## ilmenite TiCoO3
PBEsol+U results
net magnetic moment μ: 0.6 μB/atom

## monoclinic Zr2MnIn2S6 (C2/m, #12), (010) facet, slab thickness = 16.3 Å
HISS results
remark: not the ground state
net magnetic moment μ: 0.5 μB/atom

## Co2Ni7 (P-31m), (11-20) surface, 6.4 Å film
HSE06 results
remark: doubtful: the run may have ended in a false, metastable or unconverged electronic or spin state
net magnetic moment μ: 1.1 μB/atom

## tetragonal CoCdO2 (P4/mmm, #123)
r2SCAN results
net magnetic moment μ: 0.7 μB/atom

## Zr3RhCo2Ga3, (10-10) film, about 12 Å thick (on the ordered crystal's own axes), with Mn for the outermost Co
PBEsol results
net magnetic moment μ: 0.0 μB/atom

## monoclinic CoFCl (P21/m, #11), two-dimensional crystal, 2 layers thick
LDA+U results
net magnetic moment μ: 1.0 μB/atom

## tetragonal Co2Fe3 (P4/mmm, #123), (110) facet, slab thickness = 5.9 Å
r2SCAN results
net magnetic moment μ: 2.5 μB/atom

## tetragonal Al2RuNiMn2Ti2 (P-4m2, #115)
optPBE-vdW results
net magnetic moment μ: 0.3 μB/atom

## monoclinic NiCdPd10 (C2/m, #12)
r²SCAN+rVV10 results
net magnetic moment μ: 0.3 μB/atom

## tetragonal Co4Ir5 (I4/mmm, #139), (100) facet, slab thickness = 7.8 Å
r²SCAN+rVV10 results
remark: not the ground state
net magnetic moment μ: 1.1 μB/atom

## PtNi2Cu3 (R-3m)
r2SCAN results
net magnetic moment μ: 0.2 μB/atom

## MgIr2Sn2, (10-10) film, about 12 Å thick (on the ordered crystal's own axes), with Co for the outermost Ir
r2SCAN results
net magnetic moment μ: 0.2 μB/atom

## tetragonal CoTi2 (I4/mmm, #139), (110) facet, slab thickness = 10.4 Å
BEEF-vdW results
net magnetic moment μ: 0.1 μB/atom

## orthorhombic Fe7Mn (Cmmm, #65), (100) facet, slab thickness = 5.6 Å
PBEsol results
net magnetic moment μ: 2.5 μB/atom

## FeRhS4 (P21/c), (001) surface, 11.0 Å film
PBEsol results
net magnetic moment μ: 0.0 μB/atom

## tetragonal Al4CuNiPtCo (I4mm, #107)
GAM results
net magnetic moment μ: 0.1 μB/atom